Calculations on ScPtCuAl [F-43m] with DFT-PBEsol yield a K0 of 146 GPa.
With SevenNet-0 (machine-learned potential), we obtain for ZnCuHf [#189] a K0 of 138 GPa.
Calculations on LuRh2Ni [P4/mmm] with PET-OMat-S (machine-learned potential) yield a K0 of 155 GPa.
With PET-OMat-S (machine-learned potential), we obtain for Pd4MnW [#123] (remark: not the ground state) a K0 of 116 GPa.
Calculations on BAl6P6Sb [#160] with PET-OMAD-S (machine-learned potential) yield a K0 of 81 GPa.
Calculations on B2AsP [#115] with DFT-HSE06 yield a K0 of 159 GPa.
Calculations on FePdAl2 [P4/mmm] with DFT-r2SCAN yield a K0 of 185 GPa.
Calculations on Li2Na2Rb3CsTe4 [#42] with PET-OMat-S (machine-learned potential) yield a K0 of 16 GPa.
Calculations on Cu3K2RbAs2 [#166] with DFT-PBEsol yield a K0 of 27 GPa.
With DFT (LDA), we obtain for GaIn3As2Sb2 [#25] a K0 of 54 GPa.
With PET-OMat-S (machine-learned potential), we obtain for TaRbBr3 [#194] a K0 of 16 GPa.
Calculations on CdPbSn2Se4 [#65] with vdW-DF-cx yield a K0 of 59 GPa.
With DFT-PBEsol, we obtain for In3P2As [#119] a K0 of 63 GPa.
With DFT-PBEsol, we obtain for PbMg6O8 [#225] a K0 of 127 GPa.
Calculations on CoTa7 [#229] with HSE12s yield a K0 of 204 GPa.
With DFT-r2SCAN, we obtain for BiCsS2 [#160] (in the RbBiS2 lattice) a K0 of 54 GPa.
With DFT-HSE06, we obtain for Zn2Ir2VTiMg2 [#115] a K0 of 156 GPa.
Calculations on CoFe2Ge [#216] with DFT (LDA) yield a K0 of 249 GPa.
With MACE-MPA-0 (machine-learned potential), we obtain for RuSr2S4 [#139] a K0 of 65 GPa.
With DFT-r2SCAN, we obtain for Zn4Li6Sr [#187] a K0 of 27 GPa.
With Stillinger-Weber (force field), we obtain for Zn4HgS2Te3 [Cm] a K0 of 75 GPa.
Calculations on SrTeSe2 [#99] with PET-OMat-S (machine-learned potential) yield a K0 of 38 GPa.
Calculations on GaLuF6 [#148] with SevenNet-l3i5 (machine-learned potential) yield a K0 of 19 GPa.
Calculations on Bi4Te2S [R-3m] with rVV10 yield a K0 of 37 GPa.
Calculations on C20H8Br2Mn2O8S2 [#2] with r2SCAN+rVV10 yield a K0 of 13 GPa.
Calculations on Li2BaO2 [#141] with MACE-MPA-0 (machine-learned potential) yield a K0 of 56 GPa.
Calculations on Co7Cr [#123] with MEAM (force field) yield a K0 of 198 GPa.
With MACE-MPA-0 (machine-learned potential), we obtain for ZnCd2Mg2Se5 [#160] a K0 of 62 GPa.
With DFT (LDA), we obtain for MnGeI4 [#12] a K0 of 21 GPa.
Calculations on Cr7V [#139] (at 6 GPa) with DFT-PBEsol yield a K0 of 297 GPa.
Calculations on Ni7PdSi8 [#8] with MACE-MPA-0 (machine-learned potential) yield a K0 of 161 GPa.
With DFT-r2SCAN, we obtain for TaW4Cr4 [I4/mmm] a K0 of 282 GPa.